Simulation summary

At the harmonic transition-state theory on optB88-vdW//rev-vdW-DF2 level, the reaction NH2* → NH* + H* on Si/Ti-terminated C54-TiSi2(131) (axes a < b < c) (remark: the same calculation in rev-vdW-DF2 missed its lab check on barriers) shows a lg(k$_{fwd}$/s⁻¹) at 200 °C of 2.7, a lg(k$_{fwd}$/s⁻¹) at 300 °C of 4.5, a lg(k$_{fwd}$/s⁻¹) at 400 °C of 5.8 and a log10 of the backward rate constant in site⁻¹ s⁻¹ at 300 °C and unit coverages of -0.2.
According to harmonic transition-state theory on rev-vdW-DF2, the reaction Al(C2H5)3* + ScBr3* → Al(C2H5)3Br* + ScBr2* on Al/Sc-terminated Al3Sc(111) (remark: this method missed its lab check on barriers; the saddle is only one stage's, and another may be higher; DFT didn't follow the whole path) has a log10 of the forward rate coefficient in s⁻¹ per surface site at 200 °C, for unit coverages of the reactants of -4.1, a log10 of the forward rate coefficient in s⁻¹ per surface site at 300 °C, for unit coverages of the reactants of -1.4, a log10 of the forward rate coefficient in s⁻¹ per surface site at 400 °C, for unit coverages of the reactants of 0.5 and a log10 of the backward rate constant in site⁻¹ s⁻¹ at 300 °C and unit coverages of 7.5.
At the harmonic transition-state theory on r2SCAN+rVV10//rev-vdW-DF2 level, CoCl* → Co* + Cl* on Si-terminated CoSi$_2$(111) (remark: the same calculation in rev-vdW-DF2 missed its lab check on barriers) shows a lg(k$_{fwd}$/s⁻¹) at 200 °C of 10.9, a lg(k$_{fwd}$/s⁻¹) at 300 °C of 11.2, a lg(k$_{fwd}$/s⁻¹) at 400 °C of 11.4 and a log10 of the backward rate constant in site⁻¹ s⁻¹ at 300 °C and unit coverages of 8.5.
At the harmonic transition-state theory on optB88-vdW//rev-vdW-DF2 level, CHCCC* → CHC* + C2* on Ru(0001) (remark: the same calculation in rev-vdW-DF2 missed its lab check on barriers) shows a lg(k$_{fwd}$/s⁻¹) at 200 °C of -1.0, a lg(k$_{fwd}$/s⁻¹) at 300 °C of 1.4, a lg(k$_{fwd}$/s⁻¹) at 400 °C of 3.1 and a log10 of the backward rate constant in site⁻¹ s⁻¹ at 300 °C and unit coverages of 0.1.
At the harmonic transition-state theory on rev-vdW-DF2 level, the reaction Ir(acac)(CO)2* + O* → Ir(acac)(CO)* + CO2* on Ir(211) (acac: acetylacetonate) (remark: this method missed its lab check on barriers; only an estimate, as no saddle converged) shows a log10 of the forward rate coefficient in s⁻¹ per surface site at 200 °C, for unit coverages of the reactants of -7.1, a log10 of the forward rate coefficient in s⁻¹ per surface site at 300 °C, for unit coverages of the reactants of -3.7, a log10 of the forward rate coefficient in s⁻¹ per surface site at 400 °C, for unit coverages of the reactants of -1.3 and a log10 of the backward rate constant in site⁻¹ s⁻¹ at 300 °C and unit coverages of 3.0.
At the harmonic transition-state theory on optB88-vdW//rev-vdW-DF2 level, the reaction Al(N(CH3)2)(EtCp)* → Al(EtCp)* + N(CH3)2* on Al-terminated RuAl(100) (remark: the same calculation in rev-vdW-DF2 missed its lab check on barriers) shows a lg(k$_{fwd}$/s⁻¹) at 200 °C of 3.6, a lg(k$_{fwd}$/s⁻¹) at 300 °C of 5.4, a lg(k$_{fwd}$/s⁻¹) at 400 °C of 6.7 and a log10 of the backward rate constant in site⁻¹ s⁻¹ at 300 °C and unit coverages of 13.1.
At the harmonic transition-state theory on optB88-vdW//rev-vdW-DF2 level, the dissociation of SiIN(C(CH$_3$)(NCH$_3$))(CH$_3$)* into SiN(C(CH$_3$)(NCH$_3$))(CH$_3$)* and I* on Ni-terminated δ-Ni$_2$Si(100) (cell axes b < a < c) (remark: the same calculation in rev-vdW-DF2 missed its lab check on barriers; an adsorbate has partly split) shows a lg(k$_{fwd}$/s⁻¹) at 200 °C of 11.7, a lg(k$_{fwd}$/s⁻¹) at 300 °C of 11.8 and a lg(k$_{fwd}$/s⁻¹) at 400 °C of 11.9.
At the harmonic transition-state theory on optB88-vdW//rev-vdW-DF2 level, the dissociation of adsorbed CH$_2$NH$_2$ into adsorbed CHNH$_2$ and H on Mo/N-terminated β-Mo$_2$N(001) (remark: the same calculation in rev-vdW-DF2 missed its lab check on barriers; the program warned about an electronic state) shows a lg(k$_{fwd}$/s⁻¹) at 200 °C of 5.6, a lg(k$_{fwd}$/s⁻¹) at 300 °C of 6.8 and a lg(k$_{fwd}$/s⁻¹) at 400 °C of 7.6.
According to harmonic transition-state theory on RPBE//rev-vdW-DF2, the reaction Ni(CH2CHCH2)(Cp)* + H* → Ni(CH2CHCH2)* + CpH* on Ni/Si-terminated NiSi(111) (remark: the path may rise further; the barrier may be far too high, as the path may not begin at the reactant's lowest pose; only an estimate, as no saddle converged) has a log10 of the forward rate coefficient in s⁻¹ per surface site at 200 °C, for unit coverages of the reactants of -4.2, a log10 of the forward rate coefficient in s⁻¹ per surface site at 300 °C, for unit coverages of the reactants of -1.2, a log10 of the forward rate coefficient in s⁻¹ per surface site at 400 °C, for unit coverages of the reactants of 0.9 and a log10 of the backward rate constant in site⁻¹ s⁻¹ at 300 °C and unit coverages of -13.5.
According to harmonic transition-state theory on RPBE//rev-vdW-DF2, CH2CNC(ads) → CH2C(ads) + CN(ads) on mixed-terminated (Co/Si) CoSi(100) has a lg(k$_{fwd}$/s⁻¹) at 200 °C of 3.7, a lg(k$_{fwd}$/s⁻¹) at 300 °C of 5.5, a lg(k$_{fwd}$/s⁻¹) at 400 °C of 6.7 and a log10 of the backward rate constant in site⁻¹ s⁻¹ at 300 °C and unit coverages of 8.3.
According to harmonic transition-state theory on rev-vdW-DF2, the MoSi$_2$(10$\bar{1}$1) surface reaction CH$_2$CCH* → CHCCH* + H* (hexagonal crystal structure, Si-terminated slab) (remark: this method missed its lab check on barriers) has a lg(k$_{fwd}$/s⁻¹) at 200 °C of 6.7, a lg(k$_{fwd}$/s⁻¹) at 300 °C of 7.8, a lg(k$_{fwd}$/s⁻¹) at 400 °C of 8.6 and a log10 of the backward rate constant in site⁻¹ s⁻¹ at 300 °C and unit coverages of 6.5.
At the harmonic transition-state theory on rev-vdW-DF2 level, the elementary step NCH$_2$CHN* → CH$_2$CHN* + N* at the Al/Ni-terminated (110) surface of NiAl (remark: this method missed its lab check on barriers) shows a lg(k$_{fwd}$/s⁻¹) at 200 °C of -0.8, a lg(k$_{fwd}$/s⁻¹) at 300 °C of 1.8, a lg(k$_{fwd}$/s⁻¹) at 400 °C of 3.6 and a log10 of the backward rate constant in site⁻¹ s⁻¹ at 300 °C and unit coverages of 2.4.
At the harmonic transition-state theory on RPBE//rev-vdW-DF2 level, the bond-breaking step CHCHC* → CCHC* + hydrogen adatom on rhodium (111) with a preadsorbed CN density of 2.0 nm⁻² (1.01 nm² surface supercell) shows a lg(k$_{fwd}$/s⁻¹) at 200 °C of 5.1, a lg(k$_{fwd}$/s⁻¹) at 300 °C of 6.5, a lg(k$_{fwd}$/s⁻¹) at 400 °C of 7.5 and a log10 of the backward rate constant in site⁻¹ s⁻¹ at 300 °C and unit coverages of 8.8.
According to harmonic transition-state theory on rev-vdW-DF2, the reaction CNH* → CN* + H* on Mo(321) (remark: this method missed its lab check on barriers) has a lg(k$_{fwd}$/s⁻¹) at 200 °C of 4.2, a lg(k$_{fwd}$/s⁻¹) at 300 °C of 5.8, a lg(k$_{fwd}$/s⁻¹) at 400 °C of 6.9 and a log10 of the backward rate constant in site⁻¹ s⁻¹ at 300 °C and unit coverages of -2.4.
According to harmonic transition-state theory on r2SCAN+rVV10//rev-vdW-DF2, the dissociation of SiH$_3$OCH(CH$_2$N(CH$_3$)$_2$)(CH$_3$)* into dmap* and SiH$_3$* on the Ni(111) surface (dmap: 1-dimethylamino-2-propoxide) (remark: the same calculation in rev-vdW-DF2 missed its lab check on barriers; the path may rise further; it probably has a faster way to split; only an estimate, as no saddle converged; further bonds break past the saddle) has a lg(k$_{fwd}$/s⁻¹) at 200 °C of 10.1, a lg(k$_{fwd}$/s⁻¹) at 300 °C of 10.4, a lg(k$_{fwd}$/s⁻¹) at 400 °C of 10.7, a log10 of the backward rate constant in site⁻¹ s⁻¹ at 300 °C and unit coverages of -6.7 and a log10 γ at 300 °C, γ = reaction probability per gas-surface collision of 0.0.
According to harmonic transition-state theory on rev-vdW-DF2, the reaction CH2CHCH* → CHCHCH* + H* on Si-terminated MnP-type RhSi(011) (axes b < a < c) (remark: this method missed its lab check on barriers) has a lg(k$_{fwd}$/s⁻¹) at 200 °C of 7.1, a lg(k$_{fwd}$/s⁻¹) at 300 °C of 8.1, a lg(k$_{fwd}$/s⁻¹) at 400 °C of 8.9 and a log10 of the backward rate constant in site⁻¹ s⁻¹ at 300 °C and unit coverages of 9.2.